DFT results

## Ca2PdRuO6 (space group C2/m)
r²SCAN results
mean Bader basin volume V_Bader of Ca: 11.6 Å³
mean Bader basin volume V_Bader of Pd: 11.7 Å³
mean Bader basin volume V_Bader of Ru: 10.0 Å³
mean Bader basin volume V_Bader of O: 11.9 Å³

## monoclinic Cu2V2O7 (copper(II) pyrovanadate) (space group C2/m)
r2SCAN+U results
mean Bader basin volume V_Bader of Cu: 11.0 Å³
mean Bader basin volume V_Bader of V: 7.4 Å³
mean Bader basin volume V_Bader of O: 15.3 Å³